ωB97X-D3(BJ) predicts that the gas-phase reaction IrCl3 + HI → IrCl2I + HCl has a Ir-I distance (new bond in the first product) of 2.47 Å, a Ir-I Mayer bond order (new bond in the first product) of 1.21, a Hirshfeld charge on the Ir in the first product of 0.20 e, a H-Cl distance (new bond in the second product) of 1.28 Å and a H-Cl Mayer bond order (new bond in the second product) of 0.99.
ωB97X-D3(BJ) gives gaseous NbS2⁺ (singlet, cation of: niobium disulfide) a Nb-S distance (center to ligand) of 2.082 Å and a S-Nb-S angle of 105 degrees.
ωB97M-V//r2SCAN+rVV10 gives BI3 adsorbed on hydroxylated α-Al2O3(0001), with 15.3 bridging OH per nm² (coverage 0.73 per nm², intact) (remark: not checked against measurements; a bond of the surface opens) an adsorption energy (negative if bound) of -1.70 eV.
r²SCAN predicts that a Zn atom (bonded to 4 O; 3.44 Å from the defect) at interstitial H (charge -1; as H on metal; nearest metals Zn at 1.7 Å, In at 1.9 Å, Zn at 3.2 Å, Ga at 3.3 Å and Ga at 3.3 Å) in a-InGaZnO (In:Ga:Zn = 1:1:2) (remark: such values missed their lab check; a learned potential made the glass; usually not the lowest form at this charge) has a quadrupole coupling C_Q of ⁶⁷Zn of 43.7 MHz and a field-gradient asymmetry η of 0.28.
RPBE//r2SCAN+rVV10 predicts that the reaction Sn* + WF6(g) → [1 W in Sn's place, with 2 F adsorbed]* + SnF4(g) at a top Sn atom (originally bonded to 5 O) on bare r-SnO2(110) (r = rutile) (1.29 nm² surface cell) (remark: not checked against measurements; sensitive to the slab's thickness) has a reaction energy of the conversion of 1.42 eV.
r²SCAN predicts that polar orthorhombic (Pca21) Hf0.5Zr0.5O2 with La on 6.25% of the cation sites and compensating vacancies on 1.56% of the O sites ((001) film at -2% biaxial strain, one quasi-random Hf15Zr15La2O63 cell) (remark: not checked against measurements) has a lattice constant a of 5.192 Å, a lattice constant b of 4.976 Å and a lattice constant c of 5.193 Å.
scalar-relativistic PBE0 predicts that an isolated pair of neutral S and Sn atoms (lowest electronic state found, head-on collision, by centre-of-mass energy) (remark: not checked against measurements) has a distance of closest approach (at 1 eV) of 1.709 Å, a distance of closest approach (at 3 eV) of 1.657 Å, a distance of closest approach (at 10 eV) of 1.530 Å, a distance of closest approach (at 30 eV) of 1.334 Å, a distance of closest approach (at 100 eV) of 1.052 Å and a distance of closest approach (at 300 eV) of 0.808 Å.
r²SCAN gives an O vacancy (charge +1; the missing O was bonded to 2 In, 1 Ga and 1 Zn; nearest metals Ga at 1.6 Å, In at 2.2 Å, In at 2.3 Å, Zn at 2.6 Å and Ga at 3.2 Å) in a-InGaZnO (In:Ga:Zn = 3:1:1) (remark: not checked against measurements; a learned potential made the glass; the structure isn't a minimum in HSE06; it may ionize in a larger cell; this form is never the stable one in HSE06) a standard deviation of the whole ESR pattern from In, Ga and H hyperfine splittings of 92.3 mT, a standard deviation of the whole ESR pattern from In, Ga and H hyperfine splittings (without the nucleus that adds most) of 34.4 mT and a participation ratio of the spin (as a share of a cell of about 170 atoms) of 0.046.